Computed values

| crystal | system | theory | remark | lower limit of log10 of the uptake rate on Si3N4 over that on SiO2 (150 °C) | upper limit of log10 of the uptake rate on Si3N4 over that on SiO2 (150 °C) |
|---|---|---|---|---|---|
| amorphous Si3N4 with 4.3 NH2 and 4.3 NH per nm² versus amorphous SiO2 with 4.1 OH per nm² | initial uptake of Hf(NO3)4 with no inhibitor, precursor at 10 Pa | transition-state theory on rev-vdW-DF2//r²SCAN+rVV10 (no better than guessing on published processes) | this method missed its lab check on sticking probabilities; first steps on ideal surfaces, not a film's selectivity; one patch of a glass that a learned potential made; the limits are for a further step that takes 1 s or no time; the slab has a lower form; this approach missed its lab check on selectivity; uptake on Si3N4 may be too high | 3.1 | 4.7 |